Crystal; Case; Functional; Remark; Isotropic part of the ¹³⁹La hyperfine tensor [MHz]; Anisotropic ¹³⁹La hyperfine coupling constant b (A∥ = a + 2b) [MHz]
hexagonal lanthanum oxide; Y–N defect pair (Y_La–N_O), charge 0, spin 1/2, on the O site with 6 La at a mean 2.73 Å, about Cs symmetry, nucleus: La with 6 O at 2.36 to 2.76 Å and 1 N at 2.77 Å, 2.77 Å from the atom with the most spin, mean of 2 alike; DD-PBE0 on HSE06 geometries; the isotropic part lacks core polarization; 10.7; 11.3